| Compound | Symmetry | Theory | Result |
|---|---|---|---|
| C2H14N2Nd2O16S4 | P2_1/c | r2SCAN+rVV10 | electron effective mass parallel to the layers 1.8 m₀; electron effective mass m_n* (density of states) 4.1 m₀; effective DOS N_c (T = 300 K) 2.1e+20 cm⁻³; energy offset of the second conduction band from the first 0.00 eV; hole mass 18 m₀; hole mass m_h along the layers 14 m₀ |
| YCa3B24 | Cmmm | r2SCAN | free-carrier plasma frequency 3.09 eV; Fermi-surface rms average of v_F 8.41 ×10⁵ m/s; ρ·λ 43.5 ×10⁻¹⁶ Ω m²; minimum plasma energy ħω_p 2.31 eV; largest intraband plasma frequency 3.42 eV; ρ_0λ along the best axis 35.4 ×10⁻¹⁶ Ω m² |
| CsAgPtBr6 | P312 | r2SCAN + spin-orbit coupling | r2SCAN+SOC band gap 1.20 eV |
| BaH2Cl4 | Fddd | HSE06 | theoretical band gap 6.93 eV |